Simulation summary

Formula & System & Theory & Remark & log10 of the pseudo-first-order rate coefficient (s⁻¹) at 200 °C under 100 Pa of the co-reactant & log10 of the pseudo-first-order rate coefficient (s⁻¹) at 300 °C under 100 Pa of the co-reactant & log10 of the pseudo-first-order rate coefficient (s⁻¹) at 400 °C under 100 Pa of the co-reactant \\
\hline
gas-phase reaction SiH(NMe2)3 + NH3 → SiH(NH2)(NMe2)2 + HNMe2 & - & transition-state theory on ωB97M(2)//PBE0-D3(BJ) & not checked against measurements; the barrier from the reactants' complex may be much higher & -11.1 & -8.9 & -7.3 \\
gas-phase reaction Ti(C5Me5)(OMe)3 + H2O → Ti(C5Me5)(OH)(OMe)2 + MeOH & - & transition-state theory on ωB97M(2)//PBE0-D3(BJ) & not checked against measurements; the barrier from the reactants' complex may be much higher & -0.9 & -0.4 & -0.1 \\
gas-phase reaction ZrBr4 + HF → ZrFBr3 + HBr & - & transition-state theory on ωB97M-V//PBE0-D3(BJ) & not checked against measurements; the barrier from the reactants' complex may be much higher & 3.1 & 3.2 & 3.3 \\
the gas-phase reaction Pd(hfac)2 + HF → PdF(hfac) + Hhfac & hfac: hexafluoroacetylacetonato & transition-state theory on r2SCAN-D4//PBE0-D3(BJ) & not checked against measurements; the saddle lies below the separated products; the barrier from the reactants' complex may be much higher & -9.1 & -5.6 & -3.2 \\
gas-phase reaction B(OEt)3 + HF → BF(OEt)2 + EtOH & - & transition-state theory on r2SCAN-D4//PBE0-D3(BJ) & not checked against measurements; the barrier from the reactants' complex may be much higher & -3.6 & -2.5 & -1.7 \\
the gas-phase reaction SiBr4 + NH3 → SiBr3(NH2) + HBr & - & transition-state theory on ωB97M-V//PBE0-D3(BJ) & not checked against measurements; the barrier from the reactants' complex may be much higher & -3.7 & -2.6 & -1.8 \\
gas-phase reaction ZnEt2 + HF → ZnEtF + C2H6 & - & transition-state theory on ωB97M(2)//PBE0-D3(BJ) & not checked against measurements; the barrier from the reactants' complex may be much higher & -1.1 & -0.4 & 0.1 \\
the gas-phase reaction MoOF4 + SiH4 → Mo(O)HF3 + SiH3F & - & transition-state theory on ωB97M-V//PBE0-D3(BJ) & not checked against measurements & -7.5 & -5.6 & -4.3 \\
gas-phase reaction WOBr4 + SiH4 → W(O)HBr3 + SiH3Br & - & transition-state theory on r2SCAN-D4//PBE0-D3(BJ) & not checked against measurements & -6.0 & -4.5 & -3.4 \\
gas-phase reaction ZrCl4 + NH3 → ZrCl3(NH2) + HCl & - & transition-state theory on PBE0-D3(BJ) & not checked against measurements; the saddle lies below the separated products; the barrier from the reactants' complex may be much higher & -4.1 & -2.8 & -1.8 \\
gas-phase reaction SiH2Me2 + NH3 → SiH2Me(NH2) + CH4 & - & transition-state theory on ωB97M-V//PBE0-D3(BJ) & not checked against measurements; the barrier from the reactants' complex may be much higher & -19.9 & -15.9 & -13.0 \\
gas-phase reaction Sb(NEt2)3 + NH3 → Sb(NH2)(NEt2)2 + HNEt2 & - & transition-state theory on ωB97M-V//PBE0-D3(BJ) & not checked against measurements; the barrier from the reactants' complex may be much higher & -7.3 & -5.7 & -4.5 \\